Simulation summary

compound & symmetry & theory & result \\
\hline
C3H4KN7O & P21 & r²SCAN+rVV10 & single-layer thickness (outermost atoms, center to center) 7.83 angstrom; bulk interlayer spacing 7.57 angstrom; closest interlayer contact distance 1.72 angstrom \\
Ta2CTe2 & P-3m1 & r²SCAN+rVV10 & single-layer thickness (outermost atoms, center to center) 6.20 angstrom; relaxation strain of the exfoliated layer 0.0 %; bulk interlayer spacing 9.74 angstrom; closest interlayer contact distance 4.05 angstrom \\